Computed values

compound  space group  system  method  remark  calculated band gap [eV]
Tl3Yb (111)  Pm-3m  thickness t = 10.9 Å  HSEsol  4f levels left out  0.00
Al4GaP2As3 (11-20)  R3m  thickness t = 5.9 Å  r2SCAN+SOC  -  0.65
VTiZr2N4 (11-20)  R3m  thickness t = 7.7 Å  HSE06  -  0.00
Mn6SiGe  P4/mmm  -  r2SCAN  -  0.00
PtMo2Ti3  P4/mmm  -  HSE06  -  0.00
ZnMoN2  P63/mmc  (11-20) surface, 5.8 Å film  LDA  -  0.00
Fe2Pt3  Fdd2  -  HSE06  -  0.00
Sn2ZnPdSr (100)  P4/nmm  thickness t = 4.5 Å  r2SCAN  -  0.00